DFT-r2SCAN predicts that FeRuPt in I4mm (remark: not the ground state; doubtful) has an energy of formation of -0.01 eV per atom.